Simulation summary

BeGeN₂ (Pna2₁, No. 33)
functional: DFT (r2SCAN)
V/N: 9.2 Å³/atom